Q: What does DFT (PBEsol) give for LuScCu2O2Se2 (P4mm) (remark: doubtful)?
A: The hole conductivity effective mass (directional harmonic mean) is 0.475 mₑ.

Task: estimate the DFT (PBEsol) result for PbB2ZrSO5 (P1).
Answer: hole conductivity effective mass (directional harmonic mean) 1.228 mₑ, Voigt–Reuss–Hill shear modulus 30.35 GPa, Hill-averaged Young's modulus 78.83 GPa, maximum zone-centre phonon frequency ω_max of the modelled cell 1291 cm^-1, mixing energy relative to PbB2ZrO6 and PbB2ZrS6 in the R-3 structure -0.967 meV per atom and Voigt-Reuss-Hill Poisson ratio ν_VRH 0.299

Task: estimate the OFR2 result for CaCu2Se2 (calcium copper selenide) (P-3m1).
Answer: hole conductivity effective mass (directional harmonic mean) 0.288 mₑ

Q: What does r2SCAN+D3(BJ)-ATM give for ordered Sn0.5Ge2.5N4 (Pm) (remark: doubtful)?
A: The hole conductivity effective mass (directional harmonic mean) is 5.262 mₑ.

Q: What does TASK give for Cd2Sn2As2PSb (C2)?
A: The hole conductivity effective mass (directional harmonic mean) is 0.085 mₑ.

Task: estimate the TASK result for ordered Hg0.25Zn0.75Se (P3m1).
Answer: hole conductivity effective mass (directional harmonic mean) 0.419 mₑ

Q: What does AM05 give for HfSiGe2O8 (P2/m)?
A: The hole conductivity effective mass (directional harmonic mean) is 1.653 mₑ.

Q: What does DFT (r2SCAN) give for Li2HgS2 (I4/mmm)?
A: The hole conductivity effective mass (directional harmonic mean) is 0.749 mₑ.

Q: What does N12 give for RbTl2TaO4 (rubidium thallium tantalum oxide) (Cm)?
A: The hole conductivity effective mass (directional harmonic mean) is 1.517 mₑ.

Q: What does DFT (PBEsol) give for K2GeMoN4 (I-4)?
A: The hole conductivity effective mass (directional harmonic mean) is 1.383 mₑ, the Voigt–Reuss–Hill shear modulus is 28.25 GPa, the Hill-averaged Young's modulus is 74.33 GPa, the elastic constant C11 is 133.4 GPa and the elastic constant C12 is 28.41 GPa.

Task: estimate the DFT (r2SCAN) result for In2Ga4AlN7 (indium gallium aluminum nitride) (Imm2).
Answer: hole conductivity effective mass (directional harmonic mean) 0.453 mₑ

Task: estimate the DFT (PBEsol) result for Cd5HgTe6 (cadmium mercury telluride) (P31m).
Answer: hole conductivity effective mass (directional harmonic mean) 0.122 mₑ, Voigt–Reuss–Hill shear modulus 13.69 GPa, Hill-averaged Young's modulus 36.96 GPa, maximum zone-centre phonon frequency ω_max of the modelled cell 153.2 cm^-1, mixing energy relative to CdTe and HgTe in the P63mc structure 2.097 meV per atom and Voigt-Reuss-Hill Poisson ratio ν_VRH 0.350

Q: What does rSCAN give for BaSrZr2O6 (barium strontium zirconium oxide) (Imm2) (remark: doubtful)?
A: The hole conductivity effective mass (directional harmonic mean) is 2.389 mₑ.

Task: estimate the DFT (r2SCAN) result for HgMg4S2Te3 (R3m).
Answer: hole conductivity effective mass (directional harmonic mean) 0.285 mₑ

Q: What does DFT (PBEsol) give for SrLaAgSe3 (strontium lanthanum silver selenide) (Cmcm)?
A: The hole conductivity effective mass (directional harmonic mean) is 0.492 mₑ.

Q: What does TASK give for BaSrPH (P63mc) (remark: doubtful)?
A: The hole conductivity effective mass (directional harmonic mean) is 1.632 mₑ.

Task: estimate the DFT (PBEsol) result for NaKSeS (P3m1) (remark: doubtful: two programs disagree under PBEsol).
Answer: hole conductivity effective mass (directional harmonic mean) 1.160 mₑ and elastic constant C44 -84.19 GPa

Q: What does hybrid DFT (HSE06) give for CaLaZnSbO6 (Cm) (remark: doubtful)?
A: The hole conductivity effective mass (directional harmonic mean) is 0.937 mₑ.

Task: estimate the DFT-LDA result for Sr2TeBr2 (R-3m).
Answer: hole conductivity effective mass (directional harmonic mean) 0.614 mₑ, Voigt–Reuss–Hill shear modulus 10.04 GPa, Hill-averaged Young's modulus 25.95 GPa, elastic constant C11 47.32 GPa and elastic constant C12 14.65 GPa

Q: What does PBEsol+D3 give for Cs2SiGeH6 (Pm)?
A: The hole conductivity effective mass (directional harmonic mean) is 1.215 mₑ.

Task: estimate the DFT (PBEsol) result for ZnScGaSeS2Te (P1).
Answer: hole conductivity effective mass (directional harmonic mean) 0.727 mₑ, Voigt–Reuss–Hill shear modulus 11.94 GPa, Hill-averaged Young's modulus 31.54 GPa, maximum zone-centre phonon frequency ω_max of the modelled cell 356.1 cm^-1, mixing energy relative to ZnScGaSe3Te and ZnScGaS3Te in the P1 structure -1.644 meV per atom and Voigt-Reuss-Hill Poisson ratio ν_VRH 0.320

Task: estimate the DFT (r2SCAN) result for AlB2N2P (I-4m2).
Answer: hole conductivity effective mass (directional harmonic mean) 0.393 mₑ

Q: What does mBEEF give for InBN2 (P-4m2)?
A: The hole conductivity effective mass (directional harmonic mean) is 0.369 mₑ.

Q: What does DFT (PBEsol) give for BeHgCdSe3 (Imm2)?
A: The hole conductivity effective mass (directional harmonic mean) is 0.135 mₑ, the Voigt–Reuss–Hill shear modulus is 20.44 GPa, the Hill-averaged Young's modulus is 54.97 GPa, the Voigt-Reuss-Hill Poisson ratio ν_VRH is 0.345 and the polycrystalline longitudinal elastic wave velocity v_l is 3.665 km/s.